DFT results

[PBE] MoW₃S₆Te₂ (space group #6) (remark: doubtful: it includes the strain energy of another functional's geometry): enthalpy of formation = -0.73 eV atom⁻¹
[LDA] 2H-WTe2 (space group P63/mmc), sheet, 1 layer: ionization energy = 4.78 eV
[PBE] Al₂RhRu₃Ti₂ (space group #119) (remark: doubtful): density of states within about 0.4 eV of the Fermi energy = 0.424 states/eV per atom
[AM05] Laves phase Cu₃Mg₂Si, (101̄0) facet, d_slab = 8.6 Å: theoretical energy gap = 0.00 eV
[rev-vdW-DF2] ordered Sn₀.₅Ge₀.₅Se (space group #26), atomically thin sheet, thickness 1 layer: ⟨d_NN⟩ = 2.625 Å, separation of the outermost nuclei along the surface normal = 2.703 Å, length of lattice vector a = 4.091 Å, unit cell dimension b = 4.396 Å
[HSE06@PBE] perovskite NaSbO₃ (space group #62), (100) facet, d_slab = 8.2 Å: theoretical energy gap = 2.57 eV; vs observed: bulk NaSbO3 (ilmenite, R-3): band gap 3.6 eV
[revPBE] Rh₃Se₈ (space group #148): density of states within about 0.4 eV of the Fermi energy = 0.286 states/eV per atom
[MS2] ordered AlP₀.₇₅As₀.₂₅ (space group #8), (010) facet, d_slab = 9.8 Å: CBM depth below vacuum = 4.55 eV